| Formula | Symmetry | Functional | Result | expt. |
|---|---|---|---|---|
| FeCrO3 | R-3 | r²SCAN+rVV10 | max. atomic moment 3.76 μB; μ0M 0.48 T; energy gain of the FM state over the most stable alternative spin configuration -216 meV per magnetic atom | - |
| VWC2 | P63/mmc, no. 194 | r2SCAN meta-GGA | crystal density 11.16 g/cm3; decomposition energy (negative if stable) 71 meV/atom; cohesion energy 7.29 eV/atom; DOS at EF 0.42 per eV per atom | - |
| GdAl2Si2C4 | P-3m1, no. 164 | r2SCAN meta-GGA | shear modulus μ 135 GPa; Young's modulus 326 GPa | - |
| LuAuSe2 | C2/m | r²SCAN+rVV10 | atomic volume 26 Å³ per atom | - |
| Hg2TaBr6 | P-1, no. 2 | r²SCAN, of the electrons alone, at long wavelengths | refr. index 2.512; double refraction 0.767 | - |
| LaTiO2N | I212121, no. 24 | r2SCAN meta-GGA | net magnetization 0.0 μB/atom | - |
| B2CN2 | Pm, no. 6 | HSE06 hybrid DFT | theoretical E_gap 1.4 eV | - |
| Ta2Ni2SiP | P21/m, no. 11 | GGA-PBE | crystal density 11.23 g/cm3; decomposition energy (negative if stable) -3 meV/atom; cohesion energy 6.38 eV/atom; DOS at EF 0.48 per eV per atom | - |
| MgBeZnAs2 | P3m1, no. 156 | r²SCAN+rVV10 | theoretical E_gap 0.8 eV | - |
| La2FeVO6 | P-1, no. 2 | r²SCAN+U | theoretical E_gap 1.0 eV | - |
| CoMnF6 | P-1, no. 2 | r²SCAN+U | atomic volume 12 Å³ per atom | - |
| B2O3 | I213, no. 199 | HSE06 hybrid DFT | formation enthalpy -2.5 eV/atom | B2O3 (phase not stated): formation enthalpy = -1272.8 kJ/mol (298 K, crystalline) |
| RbGaMoI7 | Cmc21, no. 36 | r²SCAN+rVV10 | max. atomic moment 2.14 μB; μ0M 0.00 T; energy gain of the FM state over the most stable alternative spin configuration -211 meV per magnetic atom | - |
| NaZnAuS2 | Pccm | HSE06 hybrid DFT | theoretical direct band gap 3.60 eV | - |
| FeTaV2O8 | P1 | r²SCAN+U | net magnetization 0.0 μB/atom | - |
| Hf7O8N4 | P-1, no. 2 | HSE06 hybrid DFT | theoretical E_gap 3.9 eV | - |